Computed values

## LaYSc₂O₆ (Cm)
r²SCAN results
conduction-band effective mass: 1.37 mₑ

## VPt₂Se₄Te₂ (C2/m), uniaxial [010] strain of -1.6%
PBE+D3(BJ) results
DOS near EF (about ±0.2 eV): 0.533 states/eV per atom
electron spin polarization in an energy window around EF: 57.09 %
largest atomic spin magnetic moment: 1.508 μB
energy relative to the unstrained structure: 1.356 meV atom⁻¹
axial stress under uniaxial loading (tensile positive): -1.286 GPa

## K2SeO (P63mc)
HSE results
calculated Eg: 2.26 eV

## HfZr3Si4 (Pm)
optB88-vdW results
DOS near EF (about ±0.2 eV): 0.255 states/eV per atom

## Ga₄P₂AsSb (P-42m)
DFT-LDA results
minimum optical phonon frequency ω_min at the Γ point (imaginary modes negative): 71.07 cm⁻¹

## γ-copper(I) bromide, +1% equibiaxial strain in (001)
GFN1-xTB (tight binding) results
minimum optical phonon frequency ω_min at the Γ point (imaginary modes negative): 164.8 cm⁻¹

## Ti₂PtPdSi₄ (Pm)
GGA-PBE results
average volume per atom: 15.0 Å^3/atom

## In₃GaSe₄ (P3m1), -1% equibiaxial strain in (0001)
PBEsol+D3 results
calculated Eg (direct): 0.408 eV

## Ta2Nb2WC5 (R-3m), -1% biaxial strain in the (0001) plane
GGA-PBEsol results
energy relative to the unstrained structure: 4.327 meV atom⁻¹
average in-plane stress (σxx + σyy)/2 (tensile > 0): -6.214 GPa

## CuPdNiSn (F-43m), constrained to the CuPdNiGa lattice
PW91 results
magnetic moment per atom: 0.00 μ_B/atom

## Zn₄Si₃GeN₈ (P1)
GGA-PBEsol results
calculated Eg (direct): 3.109 eV

## zinc blende magnesium sulfide
GGA-PBEsol results
conduction-band effective mass: 0.25 mₑ

## GeSi₂O₆ (C222), +1.2% equibiaxial strain in (001)
HSE06@PBE results
calculated Eg (direct): 6.595 eV

## Co2InSb (P21), +0.75% uniaxial strain along [001]
r²SCAN results
energy relative to the unstrained structure: 0.294 meV atom⁻¹
axial stress under uniaxial loading (tensile positive): 0.874 GPa

## MgZnO₂ (Pmn2₁)
PET-OMat-S (machine-learned potential) results
average volume per atom: 12.3 Å^3/atom

## Li₂FeTe₂ (P-4m2), +0.5% equibiaxial strain in (001)
GGA-PBEsol results
remark: not the ground state
magnetic moment per atom: 0.79 μ_B/atom